First-principles data

Compound; Symmetry; System; Functional; Mean outward shift of the defect site's first shell of neighbours [Å]; Largest shift of a host atom [Å]
ReNbSi; P31m, no. 157; v_Si× (6-fold site), periodic cell with 27 atoms; PBE; -0.087; 0.109
iron(III) oxyfluoride (FeOF); Pmn21, no. 31; v_O×, periodic cell with 24 atoms; PBEsol; 0.133; 0.243
ordered In0.5Ga0.5P0.5As0.5; P3m1, no. 156; v_In× (next to 4 As), periodic cell with 32 atoms; PBEsol; -0.430; 0.454
cuprostibite (dicopper antimonide); -; v_Sb×, periodic cell with 24 atoms; r2SCAN; -0.004; 0.164
ZnMg5O6; Cm, no. 8; v_Mg× (site 4 of 5), periodic cell with 36 atoms; PBEsol; 0.174; 0.229
MgZnO2; P3m1; neutral Zn vacancy, 36-atom cell; PBEsol; 0.285; 0.610
SnZrS2Se2; Pm, no. 6; S_Se× (next to 2 Sn and 1 Zr), periodic cell with 24 atoms; PBE+D3(BJ); -0.040; 0.074
TeSe5; P1; neutral Se vacancy (site 1 of 5), 30-atom cell; PBEsol; 0.046; 0.413